1. Nb1 S1 Se1 Ta1 Te2, atomically thin sheet: PET-OMAD-S (machine-learned potential) mixing enthalpy ΔH_mix with respect to TaNbSe2Te2 and TaNbS2Te2 in the same 2D structure 0.476 meV per atom
2. Nb2 S1 Se3 Ta2 Te4, atomically thin sheet: PET-OMAD-S (machine-learned potential) mixing enthalpy ΔH_mix with respect to TaNbSe2Te2 and TaNbS2Te2 in the same 2D structure -0.051 meV per atom